We ran optB88-vdW on Y2ScInN4 (space group Cmmm) (-2% uniaxial strain along [010]) and found that its volume per atom is 13.5 Å³ per atom.
When BeCN2 (space group I-4m2) (-1% uniaxial strain along [001]) is calculated with LDA, the volume per atom is 9.1 Å³ per atom.
We ran GFN1-xTB (tight binding) on Pb4HgTeSe4 (space group I4/m) and found that its volume per atom is 26.1 Å³ per atom.
We ran PBEsol on Na3LiSr2O4 (space group Cm) (-2% biaxial strain in the (100) plane) and found that its volume per atom is 14.1 Å³ per atom.